Q: What does transition-state theory on HSE06-D3(BJ)//r2SCAN+rVV10 give for the etch step (*O)3SiBr + HF(g) → (*O)3SiF + HBr(g) (HF replacing Br) on single-silanol-terminated (101) surface of α-cristobalite SiO2 with a hydroxyl density of 4.9 nm⁻² (in-plane cell area of 1.63 nm²) (remark: r2SCAN+rVV10 missed its lab check on barriers)?
A: The base-10 logarithm of the first-order rate constant in s⁻¹ for reaction of the adsorbed reactant at 25 °C is -15.9, the base-10 logarithm of the first-order rate constant in s⁻¹ for reaction of the adsorbed reactant at 250 °C is -3.8 and the base-10 logarithm of the first-order rate constant in s⁻¹ for reaction of the adsorbed reactant at 600 °C is 2.7.

Q: What does transition-state theory on HSE06-D3(BJ)//r2SCAN+rVV10 give for the etch step (*N)2SiF2 + HF(g) → (*N)SiF3 + *NH (HF breaking the Si-N back bond, with a neighbouring group of the surface as the proton's relay; once the site has reacted with 1 HF) on a-Si3N4 surface at coverages of 4.3 nm⁻² for NH2 and 4.3 nm⁻² for NH (at the Si atom initially bonded to two F (1.59, 1.61 Å) and two N (1.73, 1.75 Å), 1.73 Å bond cleaved, 1.16 nm² surface cell) (remark: r2SCAN+rVV10 missed its lab check on barriers; a proton is already shared or passed in the adsorbed state; its edge-sharing tetrahedra may be unusually reactive; one patch of a glass that a learned potential made; one site of one small amorphous model; the surface is metastable, as it has a lower form)?
A: The base-10 logarithm of the first-order rate constant in s⁻¹ for reaction of the adsorbed reactant at 25 °C is -21.5, the base-10 logarithm of the first-order rate constant in s⁻¹ for reaction of the adsorbed reactant at 250 °C is -6.8 and the base-10 logarithm of the first-order rate constant in s⁻¹ for reaction of the adsorbed reactant at 600 °C is 1.1.